Within PBEsol, tetragonal Ga4BAs5 [I-4m2] (uniaxially strained by +2% along [100], zero transverse strain) is found to have a lowest ω_opt(Γ) (< 0 if imaginary) of 59.76 cm-1.
Within HSE06, hexagonal ScHf5 [P-62m] is found to have a lowest ω_opt(Γ) (< 0 if imaginary) of 75.86 cm-1.
Within PBEsol, stannite copper zinc germanium selenide ([001]–[100] shear strain: +5.4%) is found to have a lowest ω_opt(Γ) (< 0 if imaginary) of 57.82 cm-1.
triclinic iodine trichloride [P-1] (pressurized to 2 GPa) was studied in PET-OMAD-S+D3(BJ) (machine-learned potential), where its lowest ω_opt(Γ) (< 0 if imaginary) equals 63.70 cm-1.